compound  space group  method  remark  E_f [eV per atom]
HfSn5Se12  C2  DFT-HSE06  doubtful: it relaxed to a cell whose proportions differ from the given one's by over 8%  -0.5
In2AlGaN3As  Cm  rSCAN  doubtful: it includes the strain energy of another functional's geometry  -0.3